[r²SCAN + spin-orbit coupling] Zr2Pt2InSb (space group I-42d), electrons (remark: The undoped crystal's own electrons and holes change the coefficient by 10 μV/K or more up to 10¹⁸ per cm³ at 900 K, and the second set's often at heavier doping and lower temperature too. Those values hang on the gap, and on giving electrons and holes the same relaxation time. HSE06 gives these bands a gap of 1.16 eV): Seebeck coefficient S at T = 900 K and doping concentration 1e+18 cm⁻³ = -419 μV K⁻¹, Seebeck coefficient S at T = 900 K and doping concentration 1e+19 cm⁻³ = -522 μV K⁻¹, Seebeck coefficient S at T = 900 K and doping concentration 1e+20 cm⁻³ = -332 μV K⁻¹, Seebeck coefficient S at T = 900 K and doping concentration 1e+21 cm⁻³ = -147 μV K⁻¹
[r²SCAN + spin-orbit coupling] monoclinic Li₂TaO₃ (space group C2/m), n-type carriers (remark: The undoped crystal's own electrons and holes change the coefficient by 10 μV/K or more up to 10¹⁸ per cm³ at 600 K and up to 10²⁰ at 900 K, and the second set's often at heavier doping and lower temperature too. Those values hang on the gap, and on giving electrons and holes the same relaxation time. r2SCAN usually makes a gap too narrow. HSE06 gives these bands a gap of 1.46 eV): Seebeck coefficient S at T = 900 K and doping concentration 1e+18 cm⁻³ = -8 μV K⁻¹, Seebeck coefficient S at T = 900 K and doping concentration 1e+19 cm⁻³ = -213 μV K⁻¹, Seebeck coefficient S at T = 900 K and doping concentration 1e+20 cm⁻³ = -357 μV K⁻¹, Seebeck coefficient S at T = 900 K and doping concentration 1e+21 cm⁻³ = -172 μV K⁻¹
[HSE06 + spin-orbit coupling] hexagonal WMoSe₄ (space group P6̄m2), hole carriers: Seebeck coefficient S at T = 900 K and doping concentration 1e+18 cm⁻³ = 618 μV K⁻¹, Seebeck coefficient S at T = 900 K and doping concentration 1e+19 cm⁻³ = 427 μV K⁻¹, Seebeck coefficient S at T = 900 K and doping concentration 1e+20 cm⁻³ = 235 μV K⁻¹, Seebeck coefficient S at T = 900 K and doping concentration 1e+21 cm⁻³ = 84 μV K⁻¹
[HSE06 + spin-orbit coupling] monoclinic TaCl₄ (space group C2/m), hole carriers (remark: The holes are so heavy that they may hop rather than move in bands, which the calculation assumes): Seebeck coefficient S at T = 900 K and doping concentration 1e+18 cm⁻³ = 776 μV K⁻¹, Seebeck coefficient S at T = 900 K and doping concentration 1e+19 cm⁻³ = 578 μV K⁻¹, Seebeck coefficient S at T = 900 K and doping concentration 1e+20 cm⁻³ = 378 μV K⁻¹, Seebeck coefficient S at T = 900 K and doping concentration 1e+21 cm⁻³ = 170 μV K⁻¹
[r²SCAN + spin-orbit coupling] CaTeO4 (space group Pbcn), holes (remark: The holes are so heavy that they may hop rather than move in bands, which the calculation assumes): Seebeck coefficient S at T = 900 K and doping concentration 1e+18 cm⁻³ = 854 μV K⁻¹, Seebeck coefficient S at T = 900 K and doping concentration 1e+19 cm⁻³ = 656 μV K⁻¹, Seebeck coefficient S at T = 900 K and doping concentration 1e+20 cm⁻³ = 458 μV K⁻¹, Seebeck coefficient S at T = 900 K and doping concentration 1e+21 cm⁻³ = 262 μV K⁻¹
[HSE06 + spin-orbit coupling] orthorhombic Sb₄Se₃S₃ (space group Pmc2₁), n-type carriers: Seebeck coefficient S at T = 900 K and doping concentration 1e+18 cm⁻³ = -617 μV K⁻¹, Seebeck coefficient S at T = 900 K and doping concentration 1e+19 cm⁻³ = -419 μV K⁻¹, Seebeck coefficient S at T = 900 K and doping concentration 1e+20 cm⁻³ = -223 μV K⁻¹, Seebeck coefficient S at T = 900 K and doping concentration 1e+21 cm⁻³ = -53 μV K⁻¹
[HSE06 + spin-orbit coupling] trigonal La₆ZnGe₂S₁₄ (space group P3), hole carriers: Seebeck coefficient S at T = 900 K and doping concentration 1e+18 cm⁻³ = 722 μV K⁻¹, Seebeck coefficient S at T = 900 K and doping concentration 1e+19 cm⁻³ = 524 μV K⁻¹, Seebeck coefficient S at T = 900 K and doping concentration 1e+20 cm⁻³ = 330 μV K⁻¹, Seebeck coefficient S at T = 900 K and doping concentration 1e+21 cm⁻³ = 161 μV K⁻¹
[HSE06 + spin-orbit coupling] chalcopyrite CuInTe₂, hole carriers: Seebeck coefficient S at T = 900 K and doping concentration 1e+18 cm⁻³ = 544 μV K⁻¹, Seebeck coefficient S at T = 900 K and doping concentration 1e+19 cm⁻³ = 393 μV K⁻¹, Seebeck coefficient S at T = 900 K and doping concentration 1e+20 cm⁻³ = 208 μV K⁻¹, Seebeck coefficient S at T = 900 K and doping concentration 1e+21 cm⁻³ = 82 μV K⁻¹
[HSE06 + spin-orbit coupling] Ba2ZnN2 (space group I4/mmm), electrons: Seebeck coefficient S at T = 900 K and doping concentration 1e+18 cm⁻³ = -647 μV K⁻¹, Seebeck coefficient S at T = 900 K and doping concentration 1e+19 cm⁻³ = -458 μV K⁻¹, Seebeck coefficient S at T = 900 K and doping concentration 1e+20 cm⁻³ = -264 μV K⁻¹, Seebeck coefficient S at T = 900 K and doping concentration 1e+21 cm⁻³ = -96 μV K⁻¹
[HSE06 + spin-orbit coupling] tetragonal La₂MgO₄ (space group I4/mmm), n-type carriers: Seebeck coefficient S at T = 900 K and doping concentration 1e+18 cm⁻³ = -548 μV K⁻¹, Seebeck coefficient S at T = 900 K and doping concentration 1e+19 cm⁻³ = -351 μV K⁻¹, Seebeck coefficient S at T = 900 K and doping concentration 1e+20 cm⁻³ = -167 μV K⁻¹
[HSE06 + spin-orbit coupling] rhombohedral BaTa₂O₃(PO₄)₂ (space group R3̄m), n-type carriers: Seebeck coefficient S at T = 900 K and doping concentration 1e+18 cm⁻³ = -706 μV K⁻¹, Seebeck coefficient S at T = 900 K and doping concentration 1e+19 cm⁻³ = -508 μV K⁻¹, Seebeck coefficient S at T = 900 K and doping concentration 1e+20 cm⁻³ = -318 μV K⁻¹, Seebeck coefficient S at T = 900 K and doping concentration 1e+21 cm⁻³ = -174 μV K⁻¹
[r²SCAN + spin-orbit coupling] monoclinic Ca₂Ge₃O₈ (space group C2/m), hole carriers: Seebeck coefficient S at T = 900 K and doping concentration 1e+18 cm⁻³ = 850 μV K⁻¹, Seebeck coefficient S at T = 900 K and doping concentration 1e+19 cm⁻³ = 652 μV K⁻¹, Seebeck coefficient S at T = 900 K and doping concentration 1e+20 cm⁻³ = 453 μV K⁻¹, Seebeck coefficient S at T = 900 K and doping concentration 1e+21 cm⁻³ = 254 μV K⁻¹